a-InGaZnO$_{4}$ cooled at a rate of 270 × 10¹² K/s, O atom (bonded to 4 In; 3.45 Å from the defect) at an O vacancy holding one H (charge +1; as H on metal; the missing O was bonded to 2 In and 2 Zn; nearest metals Zn at 2.0 Å, Zn at 2.0 Å, In at 2.1 Å, Zn at 3.2 Å and Ga at 3.3 Å) by HSE06 on r²SCAN geometries (remark: such values missed their lab check; a learned potential made the glass; includes a lasting rearrangement of the glass) => ¹⁷O C_Q 2.29 MHz
amorphous HfO$_{2}$ surface bearing 6.7 OH groups per nm², reaction O-[C3H9Si]* + Hf(NMe2)4 → O-Hf(NMe2)3* + [C3H9Si]NMe2 (Hf(NMe2)4 = tetrakis(dimethylamido)hafnium) at a full inhibitor layer of chlorotrimethylsilane (bound by SiMe3Cl + H* → SiC3H9* + HCl; 2.5 per nm²), less one molecule per cell,, 1.19 nm² cell, gas at 10 Pa by transition-state theory on rev-vdW-DF2//r²SCAN+rVV10 (remark: not checked against measurements; from a constrained structure, not a true saddle; one patch of a glass that a learned potential made; other bonds change too; with estimated vibrations) => base-10 logarithm of the unimolecular rate constant from the adsorbed state in s⁻¹ at 250 °C -2.4
Si(001)(2×1)-H, band of the twist of BH2 bonded to two Si (one mode per cell) at the reacting site after the step BH3(g) + H* → BH2* + H2(g) (at a surface Si atom), 2.4 nm² cell by DFT (PBEsol) (remark: the product may have lower forms) => ω$_{harm}$ 642 cm^-1
hcp ruthenium, V$_{\mathrm{Ru}}$-Mn$_{\mathrm{Ru}}$ associate, in the lowest form on its migration path by RPBE (remark: a rival form or path lies close; the same calculation in PBEsol missed its lab check) => relaxation volume -5.0 Å3
OH-terminated α-cristobalite SiO$_{2}$(101) bearing 4.9 single Si–OH groups per square nanometer, Cl atom (in CH4Cl2HfN; bonded to Hf; one of 2 alike) of the adsorbed product of the step O-HfCl3* + MeNH2 → O-HfCl2(NHMe)* + HCl (earlier: HfCl4 binds at O-H and loses Cl as HCl), coverage 0.61 per nm² by r²SCAN ΔSCF on r²SCAN+rVV10 geometries (remark: its lab check passed, but had no case like this; the product may have lower forms) => Cl 2p3/2 core-electron binding energy (CEBE) from the adsorbate-free substrate's vacuum level on a scale anchored to one measured line 204.71 eV
C at the Σ13 (431)[-111] symmetric tilt grain boundary in bcc Mo, one solute atom per 1.01 nm² by DFT (r2SCAN) (remark: not checked against measurements) => FS segregation energy with the solute in its most stable site on either fracture surface, interstitial site in bulk Mo as zero (negative = bound) -1.61 eV
CH$_{3}$CHCH$_{3}$(a) → CH$_{3}$CCH$_{3}$(a) + H(a) on the Si-terminated (111) face of TiSi$_{2}$, Strukturbericht C54 by RPBE//rev-vdW-DF2 (remark: not checked against measurements) => surface reaction energy ΔE, each adsorbate in its own cell 0.80 eV
loss of one H atom from adsorbed SiH$_{3}$I to the Cu(111) surface, leaving SiH$_{2}$I* and H* by rev-vdW-DF2 (remark: this method missed its lab check) => activation barrier relative to the adsorbed reactant 0.02 eV, transition-state energy referenced to the vapor-phase reactant -0.63 eV
loss of one H atom from adsorbed CoH(PF$_{3}$) to the Al/Co-terminated CoAl(110) surface, leaving Co(PF$_{3}$)* and H* by harmonic transition-state theory on rev-vdW-DF2 (remark: this method missed its lab check on barriers; a ligand is bound by another atom than usual; the program warned about an electronic state) => lg(k$_{fwd}$/s⁻¹) at 200 °C 12.2, lg(k$_{fwd}$/s⁻¹) at 300 °C 12.5, lg(k$_{fwd}$/s⁻¹) at 400 °C 12.7
one chromium atom on free-standing monolayer 1H-MoTe$_{2}$ with one molybdenum vacancy, where it lands by r²SCAN+rVV10 => Bader charge on the Cr atom 0.80 e, Hirshfeld spin moment of Cr 3.86 μB, net magnetic moment (spin) 2 μB, d$_{min}$(Cr–Te) 2.54 angstrom
HCOOH on unpassivated CoSi$_{2}$(111), Si-Co-Si trilayer-terminated, coverage 0.91 per nm², intact by rev-vdW-DF2 (remark: at best metastable, as a reacted form is lower in r2SCAN+rVV10) => closest bonding distance of adsorbate O to surface Si 1.88 angstrom
a-Si$_{3}$N$_{4}$ surface at coverages of 4.3 nm⁻² for NH$_{2}$ and 4.3 nm⁻² for NH, C atom (in C6O6W; bonded to O and W, and to N of the surface) of reacted W(CO)6 (inserted into a surface Si-N bond), coverage 0.86 per nm² by r²SCAN on r²SCAN+rVV10 geometries (remark: one small patch, and a learned potential made the glass; the surface is metastable, as it has a lower form; other products may be lower) => net Bader charge of the carbon atom in the ground state 1.03 e
loss of one Cl atom from adsorbed SiCl$_{2}$ to the Si/Ti-terminated Ti$_{5}$Si$_{3}$(0001) surface, leaving SiCl* and Cl* by harmonic transition-state theory on r²SCAN+rVV10//rev-vdW-DF2 (remark: the same calculation in rev-vdW-DF2 missed its lab check on barriers; run without spin, with rev-vdW-DF2's change with spin added; the program warned about an electronic state; the barrier may be too low, as DFT didn't follow the whole path; the saddle is mainly another motion than the bond's breaking) => lg(k$_{fwd}$/s⁻¹) at 200 °C 6.3, lg(k$_{fwd}$/s⁻¹) at 300 °C 7.5, lg(k$_{fwd}$/s⁻¹) at 400 °C 8.3, log10 of the reverse rate constant in s⁻¹ at 300 °C, per site at unit coverages -0.5, base-10 logarithm of the reactive sticking coefficient at 300 °C 0.0
clean AlN(10$\bar{1}$0) surface, F atom (in F3S; bonded to S; one of 3 alike) of reacted SF6 (split into F3S (on N) and 3 × F (on Al)), coverage 1.08 per nm² by r²SCAN ΔSCF on r²SCAN+rVV10 geometries (remark: its lab check passed, but had no case like this; other products may be lower; less sure, as electrons probably drifted into a level that the hole pulls down) => F 1s core-electron binding energy (CEBE) from the adsorbate-free substrate's vacuum level on a scale anchored to one measured line 694.28 eV
θ-Al2O3 (C2/m), H migration by the interstitial mechanism, path: the lowest for long-range travel along one line, charge -1 by hybrid DFT (HSE06) (remark: not checked against measurements) => lowest principal value of the migration dipole tensor, P$_{saddle}$ − ⟨P$_{ground}$⟩ with the ground state averaged over its orientations (positive when it dilates the lattice) -9.0 eV, second-largest eigenvalue of the migration dipole tensor P$_{sad}$ − ⟨P$_{gs}$⟩, ground state averaged over its orientations, positive sign for dilation 3.7 eV, ΔP$_{max}$, largest principal elastic dipole of the transition state after subtracting the orientation-averaged ground-state dipole (positive for dilatation of the crystal) 10.0 eV